Cd2Mn2SeTe3 (P3m1) was studied in r2SCAN+rVV10 (remark: not the ground state), where its volume per atom equals 31 Å³ per atom.